Computed values

Crystal  Symmetry  Case  Functional  Remark  Formation energy [eV/atom]
TlGaTe2  I4/mcm  -  DFT-r2SCAN  -  -0.46
Hf4PtZn  C2/m  -  SCAN  doubtful: it includes the strain energy of another functional's geometry  -0.57
VCr2N3  P-6m2  -  DFT (LDA)  -  -1.17
BePr3PS4  P-43m  -  PET-OMat-S (machine-learned potential)  -  -1.55
Mn3Ru3In2C2  P-4m2  -  DFT-PBE  doubtful: it includes the strain energy of another functional's geometry  0.03
Zn2SSe  P-4m2  -  DFT-PBEsol  -  -0.73
LiZrC4  P-1  -  DFT-PBEsol  -  0.33
AgCoSi2O6  C2/c  -  PBE+U  -  -2.25
AuSbTeSe  R3m  -  LAK  doubtful: it includes the strain energy of another functional's geometry  0.04
RhNiAl2  C2/m  -  PW91  -  -0.57
AlIn3PAs3  Amm2  -  SevenNet-l3i5 (machine-learned potential)  -  -0.30
NbTa  P4/mmm  -  DFT-PBE  -  0.16
Cd3ZnSn2O8  Pm  -  DFT-PBEsol  -  -1.43
ZrTi3S8  P-4m2  -  rSCAN  doubtful: it includes the strain energy of another functional's geometry  -1.41
Pb2SSe  C2/m  -  SevenNet-l3i5 (machine-learned potential)  -  -0.55
CdCu5O6  P3m1  -  MACE-MPA-0 (machine-learned potential)  -  -0.63
Tl2NiSnTe4  I-42m  -  DFT (LDA)  doubtful: it includes the strain energy of another functional's geometry  -0.04
Pd5PbSn  R3m  -  LAK  doubtful: it includes the strain energy of another functional's geometry  -0.20
AsCl5  P21/c  -  optB88-vdW  -  -0.57
ZrSi3Ge4  P3m1  -  DFT (LDA)  doubtful: it includes the strain energy of another functional's geometry  0.17
Pb2TiSnO6  Amm2  -  DFT-PBEsol  doubtful: it includes the strain energy of another functional's geometry  -1.89
ScAlGaN3  C2/c  -  DFT-r2SCAN  -  -1.20
Ge4Si  C2/m  -  PET-OMat-S (machine-learned potential)  -  0.01
K3Au3Sb2  R-3m  -  RPBE  doubtful: it includes the strain energy of another functional's geometry  -0.49
SnSi2O6  C222  -  DFT-r2SCAN  -  -2.49
Ti2NbVSi4  Pmmm  -  DFT (LDA)  doubtful: it includes the strain energy of another functional's geometry  -0.49
Fe2SSe  P21/m  -  DFT (LDA)  doubtful: it includes the strain energy of another functional's geometry  -0.23
SrPtZn  Ima2  -  DFT-PBE  -  -0.55
Li6O2ClI  P4/mmm  -  DFT-PBE  -  -1.69
Sc2GaAl2Sb5  Cm  Cm-ordered, unlike-pair fraction 50%  DFT (LDA)  doubtful: it includes the strain energy of another functional's geometry  -0.25
AlInGa2O6  Cm  -  DFT-PBE  -  -1.98
HfTaO4  P4/mmm  -  SevenNet-0 (machine-learned potential)  -  -2.93